DFT results

formula	symmetry	system	functional	remark	apparent carrier density from the size of the mean Hall coefficient at 295 K [×10²² cm⁻³]	Hall mobility at 295 K per nm of mean free path [cm²/(V s)]
La3Pd5Si	Imma	r2SCAN structure, axes a < c < b	r2SCAN + Boltzmann transport with a constant mean free path	this method missed its lab check	1.23	1.65